Crystal  System  Functional  Remark  Result
Si(100)-(2×1), with one NH2 and one H on each dimer, and every NH2 on the same side of the row  band of the twist of NH2 bonded to Hf and Si (one mode per cell) at the reacting site after the step N-H* + Hf(NEtMe)4 → N-Hf(NEtMe)3* + HNEtMe, 1.2 nm² cell  PBEsol  not checked against measurements; the product may have lower forms; rough, from few k-points  infrared intensity (per cell, summed over both in-plane directions) 160 km/mol
amorphous InGaZnO4 with 6.9 OH per nm²  band of the Al-Cl stretch of Cl bonded to Al (mixed with the Zn-O stretch of O bonded to Al and two Zn; one mode per cell) at the reacting site after the step O-H* + O-AlCl2* → (O)2AlCl* + HCl (earlier: AlCl3 monomer binds at O-H and loses Cl as HCl), 1.2 nm² cell  r²SCAN+rVV10  not checked against measurements; one small patch, and a learned potential made the glass; other bonds also changed, which the equation doesn't show; the product may have lower forms; less sure, as it couples to atoms that were held  infrared intensity (per cell, field normal to the surface) 0.0 km/mol
α-cristobalite SiO2(101) with a single-silanol density of 4.9 nm⁻²  band of the O-H stretch of weakly hydrogen-bonded OH bonded to Si (the lower in wavenumber of 2 such; 2 modes per cell) at the reacting site before the step O-H* + Mo(NMe2)4 → O-Mo(NMe2)3* + HNMe2, 1.6 nm² cell  r²SCAN+rVV10  not checked against measurements  infrared intensity (per cell, field normal to the surface) 36 km/mol
NH2/NH-terminated β-Si3N4(0001) (6.0 NH2 nm⁻², 6.0 NH nm⁻²)  band of the C-H stretch of CH3 bonded to N (mixed with the symmetric C-H stretch of CH3 bonded to N; the lower in wavenumber of 2 such; one mode per cell) at the reacting site before the step N-Hf(NH2)(NMe2)2* + NH3 → N-Hf(NH2)2(NMe2)* + HNMe2 (earlier: Hf(NMe2)4 binds at N-H and loses NMe2 as HNMe2, then NH3 replaces the grafted group's NMe2 with NH2, releasing HNMe2), 1.5 nm² cell  PBEsol  not checked against measurements; rough, from few k-points  infrared intensity (per cell, summed over both in-plane directions) 34 km/mol
bare (0001)-oriented Ru  band of the Ru-Ti stretch of Ti bonded to three Cl and Ru (mixed with the Ti-Cl stretch of Cl bonded to two Ru and Ti; one mode per cell) at the reacting site after the step TiCl4 → TiCl3* + Cl*, 1.0 nm² cell  rev-vdW-DF2  not checked against measurements; the product may have lower forms  infrared intensity (per cell, field normal to the surface) 0.9 km/mol
bare (110)-oriented Mo  band of the C-H stretch of CH2 bonded to C and three Mo (the higher in wavenumber of 2 such; one mode per cell) at the reacting site after the step Et* → CH2=CH2* + H* (earlier: Et is adsorbed alone), 1.1 nm² cell  PBEsol  not checked against measurements; the product may have lower forms  infrared intensity (per cell, field normal to the surface) 0.0 km/mol
bare InP(110)  band of the antisymmetric Si-C stretch of CH3 bonded to Si (mixed with the rock of CH3 bonded to Si; one mode per cell) at the reacting site after the step SiMe3(NMe2) → SiMe3* + NMe2*, 1.5 nm² cell  r²SCAN+rVV10  not checked against measurements; the product may have lower forms  infrared intensity (per cell, field normal to the surface) 0.9 km/mol
hydroxylated α-Al2O3(0001), with 15.3 bridging OH per nm²  band of the O-H stretch of hydrogen-bonded OH bonded to two Al (the higher in wavenumber of 2 such; 3 modes per cell) at the reacting site after the step O-H* + Si(nPr)Cl3 → O-Si(nPr)Cl2* + HCl, 1.4 nm² cell  PBEsol  not checked against measurements; the product may have lower forms  infrared intensity (per cell, field normal to the surface) 250 km/mol
hydroxylated (-111) surface of monoclinic HfO2 with 2.3 terminal OH/nm² and 2.3 bridging OH/nm²  band of the O-H stretch of OH bonded to two Hf (one mode per cell) at the reacting site after the step O-H* + RuCp2 → O-Ru(C5H5)* + CpH, 1.3 nm² cell  rev-vdW-DF2  not checked against measurements; the product may have lower forms  infrared intensity (per cell, field normal to the surface) 2.4 km/mol